Simulation summary

## monoclinic hafnium oxide, Tc substitutional on Hf, M_tot = 2 μ_B at q = +1, M_tot = 3 μ_B at q = 0
DD-r2SCAN results
remark: the host also self-traps holes; from an extrapolated curve; such barriers missed their lab check, and real ones can be far lower
classical capture barrier from the configuration-coordinate curves (hole capture at charge 0): 0.17 eV